Simulation summary

Compound & System & Functional & Remark & Result \\
\hline
first intermediate in the aqueous cleavage of the Zn-O bond of Zn(OH)(H2O)2-OGa(OH)2(H2O) (a cluster model of an oxide of In, Ga, Zn or Sn, such as IGZO or ITO) by HF2⁻ & 3 further explicit waters, etchant at 1 mol/L, a path on which the metal first binds the new group; at this point: with the bond whole and a new group other than water on the metal & B3LYP-D4/C-PCM & - & d(Zn–O) for the bond to the leaving group 2.001 Å; length of the new Zn-F bond 1.891 Å; entering group–reaction centre–leaving group bond angle 116 deg \\
second transition state in the aqueous cleavage of the Zn-O bond of Zn(OH)(H2O)2-OZn(OH)(H2O)2 (a cluster model of an oxide of In, Ga, Zn or Sn, such as IGZO or ITO) by HF with H3O⁺ & 3 further explicit waters, etchant at 1 mol/L, its parts already together, a path on which the metal first binds the new group; at this point: Zn-O breaks & B3LYP-D4/C-PCM & - & d(Zn–O) for the bond to the leaving group 2.651 Å; imaginary-mode frequency ν$_i$ (magnitude) 111 1/cm \\
gaseous Zn(OH)⁻ & singlet, anion of: hydroxozinc & ωB97X-D3(BJ) & - & distance between Zn and O 1.961 Å \\
first intermediate in the aqueous cleavage of the Zn-O bond of Zn(OH)(H2O)2-OZn(OH)(H2O)2 (a cluster model of an oxide of In, Ga, Zn or Sn, such as IGZO or ITO) by H2PO4⁻ & 3 further explicit waters, etchant at 1 mol/L, a path on which the metal first binds the new group; at this point: with the bond whole and a new group other than water on the metal & B3LYP-D4/C-PCM & - & d(Zn–O) for the bond to the leaving group 2.021 Å \\
gaseous Zn(acac) & name: (acetylacetonato)zinc & ωB97X-D3(BJ) & - & r(Zn-O) (center to ligand) 1.979 Å; O–Zn–O angle 94 deg \\
third intermediate in the aqueous cleavage of the Zn-O bond of Zn(OH)(H2O)2-OGa(OH)2(H2O) (a cluster model of an oxide of In, Ga, Zn or Sn, such as IGZO or ITO) by oxalic acid & 3 further explicit waters, etchant at 1 mol/L, a path on which the metal first binds the new group; at this point: with the bond whole and a new group other than water on the metal & B3LYP-D4/C-PCM & - & d(Zn–O) for the bond to the leaving group 2.117 Å \\
Zn(OH)(H$_2$O)$_2$-OGa(OH)$_2$(H$_2$O) dissolved in water & before any attack on the bond shown by the dash, its lowest tautomer has a proton moved & B3LYP-D4/C-PCM & - & d(Zn–O) for the bond to the leaving group 2.011 Å \\
gaseous Zn(OiPr)⁺ & singlet, cation of: isopropoxozinc & ωB97X-D3(BJ) & the ion is at best metastable & distance between Zn and O 1.783 Å \\
gaseous Zn(OiPr)2 & name: diisopropoxozinc & ωB97X-D3(BJ) & - & r(Zn-O) (center to ligand) 1.773 Å; O–Zn–O angle 175 deg \\